Simulation summary

reaction Mo(CH2CHCH2)Cp(CO)2* → Mo(cyclo[CCHCHCHCH])(CH2CHCH2)(CO)2* + H* on Mo(110) precovered with 1.1 (Cp) per nm², in-plane cell area 1.75 nm²
functional: optB88-vdW//rev-vdW-DF2
remark: the same calculation in rev-vdW-DF2 missed its lab check on clean surfaces' barriers
energy of the transition state relative to the gas-phase reactant: -3.90 eV
energy of the transition state less that on the clean surface, both relative to the gas: -0.09 eV